Computed values

At the r²SCAN+rVV10//rev-vdW-DF2 level, the step HCOOH* → HCO* + OH* on the (111) surface of iridium precovered with 1.2 (EtCp) per nm² (surface cell area 1.61 nm²) (remark: the same calculation in rev-vdW-DF2 missed its lab check on clean surfaces' barriers; any barrier to entering the layer is left out) shows an E_a,app (from the gas-phase reactant) of -0.65 eV.
According to HSE06 ΔSCF on r²SCAN+rVV10 geometries, an N atom (in C6H18N3V; bonded to 2 C and V; one of 3 alike) of the adsorbed product of the step O-H* + V(NMe2)4 → O-V(NMe2)3* + HNMe2 on silanol-terminated SiO2 (α-cristobalite, (101) face) with 4.9 single ≡Si–OH sites per nm² (at a coverage of 0.61/nm²) (remark: not checked against measurements; the product may have lower forms) has a shift in N 1s core ionisation energy relative to nitrogen attached to 3 H in NH3 gas of -1.94 eV.
According to DFT (r2SCAN), GaAlAs2 in the P-4m2 structure with 6.25% substitution of Ga by Be (6.8×10²⁰ cm⁻³) (neutral dopants arranged periodically in an ordered alloy, fixed undoped r2SCAN cell, without spin-orbit interaction) (remark: the same calculation in HSE06 missed its lab check) has a theoretical bandgap shift of the undoped host with the same number of holes and a uniform compensating background of 0.013 eV, a shift of the absorption edge to higher energy in the dopant-free host with the same number of holes in jellium of 0.275 eV, an optical effective mass of the undoped host with the same number of holes in a jellium background of 0.486 mₑ and a bare plasma energy of the undoped host with the same number of holes in jellium of 1.39 eV.
At the r²SCAN+rVV10 level, the reaction O-H* + TiCl4 → O-TiCl3* + HCl (first ligand exchange) on (0001)-oriented α-Al2O3 with a hydroxylated surface, 15.3 bridge-bonded OH per nm² (1.37 nm² surface cell) (remark: this method missed its lab check on barriers; the path ends above the lowest product, and the step's own rise may be far lower) shows a maximum uphill energy along the full pathway through desorption, from any state to any later one of 1.19 eV.
At the DD-RSH-CAM level, a Fe interstitial in ferroelectric orthorhombic HfO2 (remark: a lower state may be missing; less sure for a partly filled d or f shell; this method missed its lab check) shows a (3+/2+) defect level above the top of the valence band of 3.12 eV, a (3+/2+) defect level below the bottom of the conduction band of 4.00 eV, a (2+/+) defect level above the top of the valence band of 4.69 eV, a (2+/+) defect level below the bottom of the conduction band of 2.43 eV, a (+/0) defect level above the top of the valence band of 5.62 eV and a donor ionization energy (+/0) of 1.50 eV.
At the RPBE on rescaled rev-vdW-DF2 geometries level, the S_Si defect 1.6 Å beneath the Ni/Si-terminated (010) surface of NiSi (lattice constants ordered b < a < c) (remark: the same calculation in rev-vdW-DF2 missed its lab check on pure metals; metastable, as the impurity lies lower away from the site) shows a substitution energy of S for Si (S referenced to gas-phase H2S minus H2, Si to solid Si) of 1.28 eV and a seg. energy (ref. like site at depth 5.0 Å, negative favors this site) of -0.15 eV.
According to r²SCAN on HSE06 geometries, Fe on B's site in BN [F-43m] (charge 0, spin 5/2, about Td symmetry, nucleus: B with 4 N at 1.53 to 1.58 Å, 2.61 Å from the atom with the most spin, mean of 12 alike) has a ¹¹B quadrupolar coupling constant C_Q of 0.26 MHz and an atomic spin population (Voronoi partitioning) of 0.013 electrons.
At the r²SCAN molecular dynamics level, the recoil ejection of Mo from the surface of initially bare Mo(100), then modified (added N: 2.5 per nm²) (kick along the outward normal to the Mo atom, which has 9 Mo-Mo and 2 Mo-N bonds to the surface and lies 0.47 Å below the highest atom, 0.79 nm² cell at 0 K) (remark: not checked against measurements; r2SCAN probably overstates the slab's magnetism) shows an outward E_kin of Mo after escape (estimate for 9.866 eV recoil) of 3.25 eV.
According to optB88-vdW on rev-vdW-DF2 geometries, an ordered monolayer of the sulfonic acid C4H10O3S (R-SO3H → RSO3* + H*, R = butyl, H* on a surface anion) on unpassivated (10-10) face of wurtzite ZnO (remark: not checked against measurements; a small difference, which magnifies errors) has an incremental reaction energy per added molecule (2.39 → 2.98 nm⁻², negative if exothermic) of -3.7 eV and an incremental reaction energy per added molecule (2.98 → 3.98 nm⁻², negative if exothermic) of -2.1 eV.
At the r²SCAN+rVV10 level, the polar Pca2₁ phase of Hf0.5Zr0.5O2 with 6.25 cat.% Sn (Hf15Zr15Sn2O64 SQS (one configuration), (111) film strained biaxially by +2%, collective polarization reversal with role reversal of polar and spacer layers) (remark: this method missed its lab check; another path to the same state is lower; real films switch at far lower fields) shows an ideal coercive field from the steepest point of the switching energy profile, forward of 11.1 MV/cm and a backward intrinsic coercive field (maximum-slope estimate from the switching path) of 11.2 MV/cm.
According to hybrid DFT (HSE06), a regular O atom near the interface of SiO2 on Si0.75Ge0.25(001) strained to Si (0.5 Å into the amorphous SiO2 from interface 2, total charge +1, reaction: H in a bond of the channel → H on the interface's O) (remark: one path at one site in one model; an end point may not be fully relaxed; the reactants have a lower arrangement; not checked against measurements) has an energy of the final state relative to the initial state of 0.10 eV.
According to ωB97X-D3(BJ), the transition state of the gas-phase abstraction Ru(cymene)(chd) + OH → Ru(cyclo[CH2CHCHCHCHCH])(cymene) + H2O (doublet path; chd: 1,3-cyclohexadiene, cymene: p-cymene) has a distance between the C and H atoms of the bond being broken of 1.13 angstrom, a Mayer bond order (MBO) of the C–H bond being broken of 0.85, a forming O–H bond length of 1.75 angstrom and a Mayer bond index for the forming O-H bond of 0.12.